Simulation summary

DFT-r2SCAN predicts that Sc2Ni4Al3 (Cmce) has a first-neighbor distance r(Ni–Al) of 2.37 Å and a first-neighbor distance r(Sc–Ni) of 2.65 Å.

r2SCAN+rVV10 gives Cs2NaLiTe2 (P-4m2) a first-neighbor distance r(Li–Te) of 3.03 Å, a first-neighbor distance r(Na–Te) of 3.03 Å and a first-neighbor distance r(Cs–Na) of 3.86 Å.

r2SCAN+rVV10 gives triclinic Rb4Tl2S5 (P-1) a first-neighbor distance r(Tl–S) of 2.45 Å and a first-neighbor distance r(Rb–S) of 3.13 Å.

r2SCAN+rVV10 predicts that monoclinic NaLiAc2Te4 (P2/m) has a first-neighbor distance r(Li–Te) of 3.21 Å, a first-neighbor distance r(Na–Te) of 3.24 Å and a first-neighbor distance r(Ac–Te) of 3.31 Å.

DFT-r2SCAN predicts that monoclinic Ti3Ni5P4 (Pm) has a first-neighbor distance r(Ni–P) of 2.21 Å and a first-neighbor distance r(Ti–P) of 2.43 Å.

r2SCAN+rVV10 predicts that monoclinic Ge3TeSe2 (P2_1/m) has a first-neighbor distance r(Ge–Se) of 2.57 Å and a first-neighbor distance r(Ge–Te) of 2.74 Å.

r2SCAN+rVV10 gives monoclinic Cs2NaBiBr6 (P2_1/c) a first-neighbor distance r(Bi–Br) of 2.85 Å, a first-neighbor distance r(Na–Br) of 2.87 Å and a first-neighbor distance r(Cs–Br) of 3.65 Å.

DFT-r2SCAN gives Mg2CrGa3 (Cmcm) a first-neighbor distance r(Cr–Ga) of 2.56 Å and a first-neighbor distance r(Mg–Ga) of 2.91 Å.

DFT-r2SCAN predicts that Cs2LiCrH6 (P-3m1) has a first-neighbor distance r(Cr–H) of 1.75 Å, a first-neighbor distance r(Li–H) of 1.99 Å and a first-neighbor distance r(Cs–H) of 3.17 Å.

DFT-r2SCAN gives tetragonal Zr4GeSb (P4/mcc) a smallest germanium–germanium separation d_min of 2.83 Å, a smallest antimony–antimony separation d_min of 2.83 Å and a first-neighbor distance r(Zr–Ge) of 2.84 Å.

r2SCAN+rVV10 gives monoclinic NaAlGeSe3 (P2_1/m) a first-neighbor distance r(Ge–Se) of 2.50 Å, a first-neighbor distance r(Al–Se) of 2.56 Å and a first-neighbor distance r(Na–Se) of 2.90 Å.

DFT-r2SCAN gives tetragonal Fe3Co4Si (I4/mmm) a first-neighbor distance r(Fe–Co) of 2.43 Å and a first-neighbor distance r(Co–Si) of 2.44 Å.

DFT-r2SCAN predicts that orthorhombic Sc5GeBi2 (Pnma) has a first-neighbor distance r(Sc–Ge) of 2.72 Å and a first-neighbor distance r(Sc–Bi) of 2.99 Å.

r2SCAN+rVV10 gives tetragonal Ba2CaPd4Sb3 (P-4m2) a first-neighbor distance r(Pd–Sb) of 2.67 Å, a first-neighbor distance r(Ca–Pd) of 2.82 Å and a first-neighbor distance r(Ba–Pd) of 3.50 Å.

DFT-r2SCAN predicts that cubic ScHfCoRh (F-43m) has a first-neighbor distance r(Hf–Co) of 2.77 Å, a first-neighbor distance r(Sc–Co) of 2.77 Å and a first-neighbor distance r(Sc–Rh) of 2.77 Å.

DFT-r2SCAN predicts that monoclinic K2PuOs3O12 (C2) has a first-neighbor distance r(Os–O) of 1.87 Å, a first-neighbor distance r(Pu–O) of 2.13 Å and a first-neighbor distance r(K–O) of 2.83 Å.

r2SCAN+rVV10 gives rhombohedral Cs4U3PuS8 (R-3m) a first-neighbor distance r(U–S) of 2.82 Å, a first-neighbor distance r(Pu–S) of 2.84 Å and a first-neighbor distance r(Cs–S) of 3.47 Å.

r2SCAN+rVV10 predicts that monoclinic In4BiTe2 (C2/m) has a smallest indium–indium separation d_min of 2.81 Å, a first-neighbor distance r(In–Te) of 2.90 Å and a first-neighbor distance r(In–Bi) of 3.00 Å.

r2SCAN+rVV10 gives trigonal KCaDyCl6 (P-31c) a first-neighbor distance r(Dy–Cl) of 2.64 Å, a first-neighbor distance r(Ca–Cl) of 2.73 Å and a first-neighbor distance r(K–Cl) of 3.10 Å.

r2SCAN+rVV10 predicts that rhombohedral ordered FrI0.5Br0.5 (R-3m) has a first-neighbor distance r(Fr–Br) of 3.70 Å and a first-neighbor distance r(Fr–I) of 3.89 Å.

DFT-r2SCAN predicts that orthorhombic BaCoAs2 (Fmm2) has a first-neighbor distance r(Co–As) of 2.35 Å, a smallest arsenic–arsenic separation d_min of 2.47 Å and a first-neighbor distance r(Ba–As) of 3.32 Å.

DFT-r2SCAN gives HfAg3Zn12 (P4/mmm) a smallest zinc–zinc separation d_min of 2.66 Å, a first-neighbor distance r(Ag–Zn) of 2.68 Å and a first-neighbor distance r(Hf–Zn) of 2.80 Å.

DFT-r2SCAN predicts that monoclinic MgH2Se2O8 (P2_1/c) has a first-neighbor distance r(H–O) of 1.00 Å, a first-neighbor distance r(Se–O) of 1.62 Å and a first-neighbor distance r(Mg–O) of 2.06 Å.

DFT-r2SCAN gives orthorhombic AuSnIrSe3 (Cmcm) a first-neighbor distance r(Ir–Se) of 2.51 Å, a first-neighbor distance r(Au–Se) of 2.55 Å and a first-neighbor distance r(Sn–Se) of 2.75 Å.